Simulation summary

Calculations on Li2PbSn (P4/mmm) with PBEsol (remark: doubtful: the k-mesh, or the interpolation on it, may be too coarse) yield a density of states within about 0.2 eV of the Fermi level of 0.401 states/eV per atom and a mean Fermi velocity of 9.944 10⁵ m/s.